* CaLaRhCu (space group #38): DFT (PBEsol) calculated band gap 0.00 eV
* Nb₃Pd₂ (space group #139): TPSS calculated band gap 0.00 eV
* MgGaAl (space group Imma): hybrid DFT (HSE06) calculated band gap 0.00 eV
* RbBrCl₂ (space group #194): mTASK calculated band gap 3.65 eV
* Zr₂Zn₃Si (space group #25): SG4 calculated band gap 0.00 eV
* CaGa2Si2 (space group P-3m1), on the lattice of LaGa2Si2: hybrid DFT (HSE06) calculated band gap 0.00 eV
* Li₂In₂TeSe₃ (space group #5): DFT (PBEsol) calculated band gap 1.45 eV
* K₂LiScI₂Br₄ (space group #87), (110) plane strained biaxially by -0.75%: DFT (r2SCAN) calculated band gap 3.20 eV